Within r2SCAN shifted to the HSE06 gap, the strontium bismuth iridium oxide SrBi₂IrO₆ in P2₁/c is found to have a calculated onset–gap separation (E_onset − E_gap) of 0.04 eV, a photon energy at which the direct absorption coefficient reaches 10 μm⁻¹ of 1.61 eV, an optical absorption coefficient for vertical transitions at a wavelength of 589 nm of 13 per μm and an ideal solar cell efficiency η (thickness L = 0.5 μm, direct absorption) of 28.8 %.

LaFeGeN in P4/nmm was studied in DFT-r2SCAN, where its mean atoms-in-molecules (AIM) charge on La equals 1.77 e, its mean atoms-in-molecules (AIM) charge on Fe equals 0.17 e, its mean atoms-in-molecules (AIM) charge on Ge equals -0.23 e and its mean atoms-in-molecules (AIM) charge on N equals -1.71 e.

Hf₃Ti₃Ge₂Si in P6̄2m was studied in DFT-r2SCAN, where its G equals 91.0 GPa, its modulus of elasticity in tension equals 226 GPa, its Poisson's coefficient ν equals 0.24, its density equals 9.00 g/cm3, its bulk modulus equals 146 GPa and its universal elastic anisotropy (AU) equals 0.48.

Sc₃Sb₂Te in P6₃/mmc was studied in r2SCAN+rVV10, where its plasma energy ħω_p equals 2.78 eV, its root-mean-square Fermi velocity equals 4.57 ×10⁵ m/s, its ρ·λ equals 29.7 ×10⁻¹⁶ Ω m², its ωp,min equals 1.09 eV, its ωp,max equals 3.31 eV and its product of bulk resistivity and mean free path (ρ0λ) along the optimal axis equals 21.1 ×10⁻¹⁶ Ω m².